Calculated properties

formula	space group	theory	reflectivity at 450 nm [%]	reflectivity at 550 nm [%]	reflectivity at 633 nm [%]	reflectivity at 650 nm [%]
ScZrMnNi3	R3m	DFT-r2SCAN	54	58	58	59
Ni2Pd	I4/mmm	DFT-r2SCAN	62	68	75	76
YbNi2B2C	I4/mmm	DFT-r2SCAN	53	53	56	57
CsNa2Si17	Fd-3m	DFT-r2SCAN	37	30	23	22
Ti2NbBi	P4/mmm	DFT-r2SCAN	54	59	60	60
EuPdTl2	Cmcm	DFT-r2SCAN	53	58	55	55
La3AgIn3Ge2	P-62m	DFT-r2SCAN	57	55	56	56
Ag3Sn	Fm-3m	DFT-r2SCAN	65	65	63	63
SrMg2Ag2	I4/mmm	DFT-r2SCAN	74	83	83	84
TiVCrMn	P4mm	DFT-r2SCAN	50	46	45	46
ZrRuSn	P-62m	DFT-r2SCAN	52	52	52	51
Sc3HfGeSi7	Pmm2	DFT-r2SCAN	48	54	56	56